Computed values

crystal, symmetry, case, functional, DOS within ~0.4 eV of E_F [states/eV per atom]
Ca₂Pt₃CuAs₄, "C222, #21", "Si atom occupying an As lattice site (site 2 of 3), 1/12 substitution", HSE, 0.274
Li₃Ag₂O₄, "C2/m, #12", -, AM05, 0.439
ZrIrNiAl, "F-43m, #216", "Tl atom occupying an Al lattice site, 1/8 substitution", GGA-PBEsol, 0.667
Mg₄YAg, "Pmma, #51", "Ca atom occupying a Mg lattice site (next to 2 Ag, 8 Mg and 2 Y), 1/16 substitution", AM05, 0.558